Within HLE17, a 2D sheet of CrClBr2 (C2/m) (1L) is found to have a CBM depth below vacuum of 7.03 eV.
Within HSE12s, the (110) surface of Ag2GeS2Se (Cmc21) (12.0 Å film) is found to have a CBM depth below vacuum of 4.27 eV.
Within PBEsol, the (001) face of Mg2BN2Br (C2/c) (12.2 Å slab) is found to have a CBM depth below vacuum of 2.92 eV.
The (010) face of PbSnSTe (P21/m) (8.6 Å slab) was studied in r2SCAN, where its CBM depth below vacuum equals 3.47 eV.
A sheet of LaOAt (P4/nmm) (1 layer) was studied in r²SCAN+D3(BJ), where its CBM depth below vacuum equals 2.70 eV.
Within r2SCAN, the (11-20) surface of InAsF6 (R-3) (7.6 Å film) is found to have a CBM depth below vacuum of 3.59 eV.
Within HSE06, a 2D sheet of LaAt3 is found to have a CBM depth below vacuum of 3.41 eV.
Within AM05, the (11-20) face of KCaSbI6 (P312) (3.9 Å slab) is found to have a CBM depth below vacuum of 4.03 eV.
The (100) surface of MgZn3O4 (I4/mmm) (4.3 Å film) was studied in HISS, where its CBM depth below vacuum equals 2.68 eV.
Within PBEsol, the (11-20) surface of Mg2Cd3SeTe4 (R3m) (4.5 Å film) is found to have a CBM depth below vacuum of 3.42 eV.
The (010) face of CdHg2S2Se (Cmc21) (10.9 Å slab) was studied in r2SCAN, where its CBM depth below vacuum equals 4.82 eV.
Within r²SCAN+D4+SOC, the (10-10) face of CsIBr2 (cesium dibromoiodide) (R-3m) (7.4 Å slab) is found to have a CBM depth below vacuum of 3.92 eV.
Within r²SCAN+SOC, the (100) surface of Li2TlAsS4 (I-42m) (6.6 Å film) is found to have a CBM depth below vacuum of 3.91 eV.
Within r2SCAN, the (001) face of pyroxene-type BiGaO3 (14.9 Å slab) is found to have a CBM depth below vacuum of 2.55 eV.
The (110) face of Rb2VF2Cl4 (C2/m) (22.4 Å slab) was studied in r²SCAN+D3(BJ)-ATM, where its CBM depth below vacuum equals 5.22 eV.
The (001) surface of MgZrN2 (Pnma) (11.1 Å film) was studied in HSE06, where its CBM depth below vacuum equals 1.65 eV.